First-principles data

Formula, Space group, Case, Method, Remark, Result
"a free-standing (11-20) film of 6 cation layers cut from α (corundum, R-3c) Ga2O3", -, "indexed on a 5.0 × 5.0 × 13.4 Å cell, with 2 HF taken up on each face per 39 Å² cell", PBEsol on r²SCAN+rVV10 geometries, not checked against measurements; sensitive to the arrangement of H, absolute difference in E_vac between the top and bottom surfaces 0.00 eV
a-In–Ga–Zn–O with cation ratio In:Ga:Zn = 1:1:2, -, "O atom (of a hydroxyl; neighbours Zn at 1.96 Å (which has 4 O), In at 2.13 Å (5 O); H at 0.979 Å; 0.98 Å from the defect) at interstitial H (charge +1; as a hydroxyl; nearest metals Zn at 2.3 Å, In at 2.5 Å, Zn at 2.6 Å, In at 2.7 Å and Zn at 3.2 Å), broadening of 1 eV, energy axis shifted so the ZnO peak matches experiment", LAK with a full core hole on r²SCAN geometries, such values missed their lab check; a learned potential made the glass, oxygen K-edge XAS onset (0.25 Mb cross-section threshold) 533.15 eV; center of mass of the O K-edge XAS spectrum between 528 and 548 eV 539.35 eV; energy position E_max of the only O K-edge XAS maximum 538.1 eV
HfF4 (100) surface, -, "reaction Hf* + 4 F* + 3 Ga(NMe2)3(g) → Hf vacancy + HfF(NMe2)3(g) + 3 GaF(NMe2)2(g) at a top Hf atom (originally bonded to 6 F), 1.52 nm² slab cell", rev-vdW-DF2//r²SCAN+rVV10, r2SCAN+rVV10 missed its lab check on which materials etch, overall reaction energy per removed atom 3.92 eV
surface dissociation step CH2CHCH* + * → CHCHCH* + H* on N/Ti-terminated TiN(100), -, -, RPBE//rev-vdW-DF2, -, transition-state energy relative to the adsorbed reactant 1.72 eV
gas-phase EI fragmentation pathway GaCl2(OSiH3) + e⁻ → [GaCl2]⁺ + SiH3O + 2e⁻, -, -, CCSD(T)//ωB97X-D3(BJ), not checked against measurements, thermochemical threshold Eth(0 K) 12.70 eV
c-BAs, -, "Si_B defect, defect charge of +1", r2SCAN meta-GGA, -, separation between the silicon atom and each of its 4 nearest arsenic atoms 2.28 Å; radial force constant kr between Si and each of its 4 nearest As neighbours 11.9 eV/Å²
MoOI* → MoI* + O* on Mo(321), -, -, r²SCAN+rVV10//rev-vdW-DF2, the same calculation in rev-vdW-DF2 missed its lab check, transition-state energy relative to the adsorbed reactant 0.70 eV
hydroxylated α-cristobalite SiO2(101) with 4.9 single silanols per nm², -, "reaction O-Co(C5H5)* + H2O → O-Co(OH)* + CpH (co-reactant's ligand exchange; following O-H* + CoCp2 → O-Co(C5H5)* + CpH; the grafted Co is bonded to one O and one OH of the surface), in-plane supercell area 1.63 nm²", HSE06-D3(BJ)//r²SCAN+rVV10, not checked against measurements; the reference surface isn't in its lowest form; the reference surface relaxed to a lower form, "net reaction energy including product desorption, from separated reactants to separated products 0.89 eV; best-site reaction energy including product desorption, from separated reactants to separated products (best of the sites found) 0.54 eV; reaction energy to the adsorbed product state, referenced to the separated reactants, before desorption 0.06 eV; desorption energy of the gaseous product 0.82 eV"
C54 TiSi2, "Fddd, no. 70", "(v_Si–As_Si) defect complex, in the lowest-energy configuration along its migration path", r2SCAN meta-GGA, a rival form or path lies close; not checked against measurements, "minimum principal component of the elastic dipole tensor (positive = expansive) -0.8 eV; P2, elastic dipole tensor eigenvalue with P1 ≤ P2 ≤ P3 (positive for expansion) 1.4 eV; highest principal component of the elastic dipole tensor, P_max (positive for expansion of the host) 3.4 eV"
In-Zn-O in the amorphous phase (In:Zn at. ratio 1:3), -, "O atom (bonded to 1 In and 3 Zn; 3.38 Å from the defect) at an O vacancy (charge 0; the missing O was bonded to 3 In and 1 Zn; nearest metals In at 2.0 Å, In at 2.0 Å, In at 2.7 Å, Zn at 2.7 Å and Zn at 2.9 Å)", LAK on r²SCAN geometries, "such values missed their lab check; a learned potential made the glass; it may ionize in a larger cell; the sign means little, as η is near 1", oxygen-17 quadrupolar coupling C_Q -2.72 MHz
bare Si(100) in the p(2×2) buckled-dimer reconstruction, -, "surface Si atom (bonded to 3 Si, and to O of the adsorbate; 0.4 Å below the adsorbate-free surface's top heavy atom) beside intact adsorbed CO2, surface concentration Γ = 0.85 nm⁻²", r²SCAN+rVV10, -, shortest Si–Si bond length 2.33 Å; longest Si–Si bond length 2.34 Å; d(Si–O_ads) 1.73 Å
ZnEt2 adsorbed on bare rutile TiO2(110), -, "non-dissociative adsorption, θ = 0.87 nm⁻²", r²SCAN+rVV10, "at best metastable, as a reacted form is lower in r2SCAN+rVV10", "Bader charge on the adsorbate (net, positive for electron loss) 0.06 e; vacuum-level change caused by the adsorbate -0.13 eV"
amorphous In-Ga-Zn oxide (In:Ga:Zn = 4:2:3), -, "In atom (bonded to 6 O at 2.11 to 2.36 Å), defect-free, quenched sample 1", r2SCAN meta-GGA, "such values missed their lab check, which had only other elements; a learned potential made the glass", ¹¹⁵In NQCC (C_Q) -211 MHz; electric field gradient asymmetry parameter 0.71
α-As2Se3, -, "Al_As defect, site 4e (3 × Se, mean bond length 2.42 Å)", DD-RSH-CAM, -, minimum Al–Se interatomic distance in charge state 0 2.36 Å; displacement of Al from the lattice site in charge state 0 0.53 Å; minimum Al–Se interatomic distance in charge state -2 2.37 Å; displacement of Al from the lattice site in charge state -2 0.25 Å
the reaction PtCl(CO)2* → PtCl(CO)* + CO* on Si-terminated PtSi(011) (axes b < a < c), -, -, rev-vdW-DF2, "this method missed its lab check; a bond is so stretched that an adsorbate may be little more than its pieces; the barrier may be too low, as DFT didn't follow the whole path", transition-state energy relative to the adsorbed reactant 0.52 eV
bare RuAl(110), -, "C atom (bonded to 3 H, and to Al and 2 Ru of the surface) of intact adsorbed CH3, coverage 1.00 per nm²", RPBE ΔSCF on r²SCAN+rVV10 geometries, not checked against measurements, EB(C 1s) + Φ(adsorbate-free surface) − EB(C 1s of C bonded to 4 H in gas-phase CH4) -2.12 eV
"stepped (0001) surface of 4H-SiC (bilayer step height), all other surface sites capped by H", -, "reaction BH3(g) → BH2* + H* (dissociative adsorption; BH2 goes to the C atom and H to the Si atom) at an atom of a step's edge and the lower terrace's nearest (bare C and bare Si), in-plane supercell area 2.62 nm²", r²SCAN+rVV10, this method missed its lab check on barriers; no saddle was found, Ea (relative to the path's starting point) 0.00 eV
the reactant complex of the gas-phase insertion SiH2I2 + SiH2 → SiH3SiHI2, -, singlet, ωB97X-D3(BJ), -, Si–H distance (bond broken in the reaction) 1.47 Å; Mayer bond index of the Si-H bond that the reaction cleaves 0.94; silicon–silicon distance for the bond formed by the reaction 3.02 Å; Mayer bond index for the Si-Si bond formed by the reaction 0.24; Si-H bond distance (bond that forms during the reaction) 3.12 Å; Mayer bond order of the Si–H bond formed in the reaction 0.00
CaNi2Si2, "I4/mmm, no. 139", -, r²SCAN + Boltzmann transport, this method missed its lab check, a-axis phonon-limited resistivity at 373 K 17.6 uOhm cm; phonon-limited electrical resistivity along c at 373 K 15.8 uOhm cm; direction-averaged phonon-limited resistivity at 373 K 16.9 uOhm cm
Co(CO)3 adsorbed on a silicon-terminated CoSi2(111) slab precovered with 2.7 cobalt atoms per nm², -, slab cell with a surface area of 1.12 nm², rev-vdW-DF2, -, "shortest Co-Si distance (adsorbate Co, surface Si) 2.15 Å; minimum Co(ads)-Co(surf) bond distance 2.52 Å; shortest C-Co distance (adsorbate C, surface Co) 1.82 Å; length of the Co–C bond in the adsorbed state 1.99 Å; length of the C–O bond in the adsorbed state 1.17 Å"
the gas-phase dissociative electron attachment e⁻ + RhCl(CO) → Rh(CO)⁻ + Cl, -, -, B2GP-PLYP-D3(BJ)//ωB97X-D3(BJ), not checked against measurements; a ground state's spin is unsure, thermochemical threshold Eth(0 K) 1.57 eV
gaseous BF3(PMe3), -, name: trifluoro(trimethylphosphine)boron, ωB97M-V without VV10//ωB97X-D3(BJ), not checked against measurements, mean electronic polarisability at zero frequency 11.7 Å3
beta-Si3N4, "P63/m, no. 176", "Si_i defect, charge +3, Cs symmetry, local vibrational mode: the highest of 2 found about its light atoms, mostly of atoms other than the defect's Si, in a phonon gap", r2SCAN meta-GGA, "its lab check passed, but had no case like this; further local modes may be missing; may lie within the host's longitudinal optical band", harmonic ¹⁴N → ¹⁵N isotope shift for an N atom 1.94 Å from the defect Si atom -11.0 cm^-1
AlMe2(OiPr) adsorbed on bare bixbyite Y2O3(111), -, "coverage 0.52 per nm², intact", RPBE-D3//r²SCAN+rVV10, "not checked against measurements; counts from the monomer, though the vapour can be largely dimers", E_ads (negative for stable adsorption) -3.27 eV